a free-standing (-111) film of 6 cation layers cut from monoclinic (P21/c) Hf0.5Zr0.5O2, Hf and Zr in alternate planes, bare, doped with 1 Ce for Hf per 44 Å² cell, dopants in the middle layers by r2SCAN+rVV10 (remark: not checked against measurements) => mean effective coordination number (ECoN) of Ce 6.7, avg. bond length (Ce) 2.246 Å, average q_Bader(Ce) 2.39 e, average change in bond vectors far from the dopants 0.01 Å